{"compound": "SrNiRhSn2", "space_group": "P4/nmm", "system": "neutral Sr vacancy, Sr-rich", "method": "r2SCAN", "ΔE_f without atomic relaxation [eV]": 3.64, "change in total magnetic moment [μB]": 0.0}
{"compound": "Pt1 Te1", "space_group": "No. 166", "system": "neutral Te-site vacancy, Te-rich chemical potentials", "method": "r2SCAN+rVV10", "ΔE_f without atomic relaxation [eV]": 2.57, "change in total magnetic moment [μB]": 0.0}
{"compound": "ordered Ga0.125Al0.875N", "space_group": "No. 8", "system": "neutral Ga-site vacancy, Ga-rich chemical potentials", "method": "r2SCAN", "ΔE_f without atomic relaxation [eV]": 8.00, "change in total magnetic moment [μB]": 3}
{"compound": "N1 Ti2 Zr1", "space_group": "No. 65", "system": "neutral N-site vacancy, N-rich chemical potentials", "method": "r2SCAN", "ΔE_f without atomic relaxation [eV]": 4.70, "change in total magnetic moment [μB]": 0.0}
{"compound": "cubic Zn2Ti3O8", "system": "neutral Ti-site vacancy, Ti-rich chemical potentials", "method": "r2SCAN", "ΔE_f without atomic relaxation [eV]": 16.70, "change in total magnetic moment [μB]": 2}
{"compound": "Al1 Fe1", "space_group": "No. 123", "system": "neutral Fe-site vacancy, Fe-rich chemical potentials", "method": "r2SCAN", "ΔE_f without atomic relaxation [eV]": 0.86, "change in total magnetic moment [μB]": 1.6}
{"compound": "keatite SiO2", "system": "neutral O-site vacancy, Wyck. 8b, frac. coords. 0.14 0.21 0.15, O-rich environment", "method": "r2SCAN", "ΔE_f without atomic relaxation [eV]": 6.82, "change in total magnetic moment [μB]": 0.0}
{"compound": "Ca1 Ni2 Si1", "space_group": "No. 194", "system": "neutral Ni-site vacancy, Ni-rich chemical potentials", "method": "r2SCAN", "ΔE_f without atomic relaxation [eV]": 1.15, "change in total magnetic moment [μB]": 0.0}
{"compound": "Cd1 Cu2 Ge1 S3 Se1", "space_group": "No. 8", "system": "neutral Se-site vacancy, Se-rich chemical potentials", "method": "r2SCAN", "ΔE_f without atomic relaxation [eV]": 2.94, "change in total magnetic moment [μB]": 0.0}
{"compound": "L21 Cu2ZrAl", "system": "neutral Zr-site vacancy, Zr-rich chemical potentials", "method": "r2SCAN", "ΔE_f without atomic relaxation [eV]": 2.51, "change in total magnetic moment [μB]": 0.0}
{"compound": "Ge1 Mg1 P2", "space_group": "No. 122", "system": "neutral Mg-site vacancy, Mg-rich chemical potentials", "method": "r2SCAN", "ΔE_f without atomic relaxation [eV]": 4.46, "change in total magnetic moment [μB]": 2}
{"compound": "Cl3 O6 Pr3 U1", "space_group": "No. 176", "system": "neutral Pr-site vacancy, Pr-rich chemical potentials", "method": "r2SCAN", "ΔE_f without atomic relaxation [eV]": 14.17}